First-principles data

Q: What does r2SCAN+rVV10 give for the etch step (*Si)SnF3 + HF(g) → *SiH + SnF4(g) (HF breaking the last Sn-Si back bond; once the site has reacted with 2 F2; Sn in place of the reacting Si atom) on dimerized Si(100)-(2×1) with one terminal Si-F bond per dimer atom (1.18 nm² cell) (remark: not checked against measurements)?
A: The adsorption energy before reaction (negative if bound) is -0.49 eV.

Q: What does ωB97M-V//r2SCAN+rVV10 give for the reaction O-TaCl4* + H2O → O-TaCl3(OH)* + HCl (co-reactant's ligand exchange; following O-H* + TaCl5 → O-TaCl4* + HCl; the grafted Ta is bonded to one O and one OH of the surface) on OH-terminated α-cristobalite SiO2(101), 4.9 single SiOH/nm² (1.63 nm² cell) (remark: not checked against measurements)?
A: The adsorption energy before reaction (negative if bound) is -1.17 eV, the reaction energy (from the separated reactants to the separated products) is 0.09 eV, the reaction energy (from the separated reactants to the separated products, at the best site found) is -0.17 eV, the reaction energy (from the separated reactants to the adsorbed products, before desorption) is -0.31 eV and the desorption energy of the gaseous product is 0.39 eV.